Computed values

| Crystal | Symmetry | Case | Functional | Heat of formation [eV atom⁻¹] |
|---|---|---|---|---|
| orthorhombic Ga4Si | #51 | - | DFT-r2SCAN | 0.1 |
| cubic TiTaFe2 | #225 | - | DFT-r2SCAN | -0.1 |
| tetragonal YVCo3 | #129 | - | DFT-r2SCAN | -0.1 |
| orthorhombic LuMoGe | #63 | - | DFT-r2SCAN | -0.4 |
| orthorhombic TiGaSn | #47 | - | DFT-r2SCAN | -0.2 |
| tetragonal Ca2TiF6 | #139 | - | r²SCAN+U | -4.0 |
| hexagonal Mn4PbAs2 | #194 | - | SCAN | -0.2 |
| RhTaO4 | I41md | - | DFT-r2SCAN | -2.2 |
| C14 FeBe2 | #194 | - | DFT-r2SCAN | -0.2 |
| Ni3RuSb3 | Cmcm | - | r²SCAN+rVV10 | -0.1 |
| trigonal La2Tc3O9 | #165 | - | r²SCANh | -2.5 |
| monoclinic TiO(NO3)2 | #15 | - | r²SCAN+rVV10 | -1.2 |
| trigonal Cr5Te6 | #162 | - | DFT-r2SCAN | -0.4 |
| BaCo4N2 | Cmmm | - | DFT-r2SCAN | -0.1 |
| triclinic NiFeHfO5 | #2 | - | r²SCAN+U | -2.1 |
| triclinic ScTaO3S | #2 | - | r²SCAN+rVV10 | -2.9 |
| tetragonal KGaTe2 | #122 | - | r²SCANh | -0.8 |
| HfZr2Ta2Al2Si | Cmcm | - | DFT-r2SCAN | -0.6 |
| tetragonal Ga6AlAs7 | #119 | - | DFT-r2SCAN | -0.5 |
| YGaO2 | P21/m | - | DFT-r2SCAN | -2.8 |
| triclinic ZrTiW2Mo2O14 | #2 | non-spin-polarized | r²SCAN+rVV10 | -2.6 |
| triclinic ErNi2ScO5 | #2 | - | r²SCAN+U | -2.7 |
| monoclinic ZrNb2N4 | #15 | non-spin-polarized | DFT-r2SCAN | -1.4 |
| Al3Si | C2/m | no spin | DFT-r2SCAN | 0.1 |
| trigonal NiInC | #164 | - | DFT-r2SCAN | -0.1 |
| Ni2Au2Se5 | R-3m | - | r²SCAN+rVV10 | -0.1 |
| WIrAl3Si | Amm2 | - | DFT-r2SCAN | -0.5 |
| trigonal Nb4Ge3 | #164 | - | DFT-r2SCAN | -0.4 |
| monoclinic GeMoSe5 | #7 | - | r²SCAN+rVV10 | -0.4 |
| monoclinic Ti3RuGa2Ge3 | #14 | - | DFT-r2SCAN | -0.5 |
| triclinic CaSi2Sb | #2 | - | DFT-r2SCAN | -0.5 |
| HfNbS | P4/nmm | - | DFT-r2SCAN | -1.1 |